Calculated properties

Compound  Case  Theory  Remark  Result
gaseous SnH2(NHMe2)⁻  doublet, in loosely held pieces, anion of: (dimethylamine)dihydridotin  ωB97X-D3(BJ)  -  zero-point vibrational energy 2.815 eV
gaseous Mg(iPr)Cl  name: chloro(isopropyl)magnesium  ωB97X-D3(BJ)  -  zero-point vibrational energy 2.559 eV
gaseous SiMe(OMe)⁺  doublet, cation of: methoxo(methyl)silicon  ωB97X-D3(BJ)  -  zero-point vibrational energy 2.148 eV
gaseous WSF4  name: tetrafluorosulfidotungsten  ωB97X-D3(BJ)  -  zero-point vibrational energy 0.312 eV; lowest harmonic wavenumber ν̃_min 128 cm-1; highest harmonic frequency ω_max 732 cm-1
gaseous CF3SO3H⁺  doublet, cation of: trifluoromethanesulfonic acid  ωB97X-D3(BJ)  -  zero-point vibrational energy 1.052 eV
gaseous Fe(C4H6)(CO)2⁻  doublet, anion of: (butadiene)dicarbonyliron  ωB97X-D3(BJ)  -  zero-point vibrational energy 2.803 eV
gaseous Os(OH)3  name: trihydroxoosmium  ωB97X-D3(BJ)  -  zero-point vibrational energy 1.133 eV; lowest harmonic wavenumber ν̃_min 60 cm-1; highest harmonic frequency ω_max 3831 cm-1
gaseous IrCl(CO)2  name: dicarbonylchloroiridium  ωB97X-D3(BJ)  -  zero-point vibrational energy 0.507 eV; lowest harmonic wavenumber ν̃_min 13 cm-1; highest harmonic frequency ω_max 2192 cm-1
gaseous NbH⁻  quartet, anion of: niobium monohydride  ωB97X-D3(BJ)  a ground state's spin is unsure  zero-point vibrational energy 0.090 eV; vibrational constant ωe 1457 cm-1
gaseous CH2FCl  name: chlorofluoromethane  ωB97X-D3(BJ)  -  zero-point vibrational energy 0.854 eV; lowest harmonic wavenumber ν̃_min 390 cm-1; highest harmonic frequency ω_max 3193 cm-1
gaseous RhH(PF3)  name: hydrido(trifluorophosphine)rhodium  ωB97X-D3(BJ)  -  zero-point vibrational energy 0.483 eV; lowest harmonic wavenumber ν̃_min 190 cm-1; highest harmonic frequency ω_max 2235 cm-1
gaseous MoOCl(OMe)⁻  doublet, anion of: chloro(methoxo)oxomolybdenum  ωB97X-D3(BJ)  -  zero-point vibrational energy 1.218 eV; lowest harmonic wavenumber ν̃_min 36 cm-1; highest harmonic frequency ω_max 3027 cm-1
gaseous MgCl(OiPr)⁻  doublet, anion of: chloro(isopropoxo)magnesium  ωB97X-D3(BJ)  -  zero-point vibrational energy 2.680 eV
gaseous SbEt⁻  doublet, anion of: ethylantimony  ωB97X-D3(BJ)  -  zero-point vibrational energy 1.735 eV; lowest harmonic wavenumber ν̃_min 226 cm-1; highest harmonic frequency ω_max 3114 cm-1
gaseous Ga(O2CH)3  name: tris(formato)gallium  ωB97X-D3(BJ)  -  zero-point vibrational energy 2.008 eV
gaseous TiCl2(NMe2)2  name: dichlorobis(dimethylamido)titanium  ωB97X-D3(BJ)  -  zero-point vibrational energy 4.575 eV
gaseous SiMe2(OH)⁻  singlet, anion of: hydroxodimethylsilicon  ωB97X-D3(BJ)  -  zero-point vibrational energy 2.334 eV
gaseous Mo(OMe)4⁺  doublet, cation of: tetramethoxomolybdenum  ωB97X-D3(BJ)  -  zero-point vibrational energy 4.590 eV
gaseous Mo(CO)5(PF3)⁺  doublet, cation of: pentacarbonyl(trifluorophosphine)molybdenum  ωB97X-D3(BJ)  -  zero-point vibrational energy 1.404 eV
gaseous LuBr2  name: lutetium dibromide  ωB97X-D3(BJ)  -  zero-point vibrational energy 0.032 eV
gaseous W(O)Me2⁻  doublet, anion of: dimethyloxotungsten  ωB97X-D3(BJ)  -  zero-point vibrational energy 1.923 eV
gaseous Al(tBu)Cl2⁺  doublet, cation of: (tert-butyl)dichloroaluminium  ωB97X-D3(BJ)  -  zero-point vibrational energy 3.336 eV
gaseous CHF2CF2CH2F⁺  doublet, cation of: 1,1,2,2,3-pentafluoropropane  ωB97X-D3(BJ)  -  zero-point vibrational energy 1.751 eV
gaseous Ir(Me-amd)(CO)  name: carbonyl(N,N'-dimethylacetamidinato)iridium  ωB97X-D3(BJ)  -  zero-point vibrational energy 3.838 eV
gaseous MgH(NH2)  name: amidohydridomagnesium  ωB97X-D3(BJ)  -  zero-point vibrational energy 0.788 eV; lowest harmonic wavenumber ν̃_min 312 cm-1; highest harmonic frequency ω_max 3661 cm-1
gaseous GaMe3(SMe2)  name: (dimethyl sulfide)trimethylgallium  ωB97X-D3(BJ)  -  zero-point vibrational energy 5.054 eV
gaseous TiCl3(NHtBu)⁻  doublet, anion of: (tert-butylamido)trichlorotitanium  ωB97X-D3(BJ)  -  zero-point vibrational energy 3.848 eV
gaseous HfCl2Br  name: bromodichlorohafnium  ωB97X-D3(BJ)  -  zero-point vibrational energy 0.077 eV
gaseous SeOF3⁻  singlet, anion of: trifluorooxoselenium  ωB97X-D3(BJ)  -  zero-point vibrational energy 0.246 eV; lowest harmonic wavenumber ν̃_min 181 cm-1; highest harmonic frequency ω_max 1029 cm-1
gaseous InMe2(iPr)⁻  doublet, anion of: isopropyldimethylindium  ωB97X-D3(BJ)  -  zero-point vibrational energy 4.382 eV
gaseous WBr  name: tungsten monobromide  ωB97X-D3(BJ)  -  zero-point vibrational energy 0.017 eV; vibrational constant ωe 268 cm-1
gaseous Ge(OMe)4⁺  doublet, cation of: tetramethoxygermane  ωB97X-D3(BJ)  -  zero-point vibrational energy 4.536 eV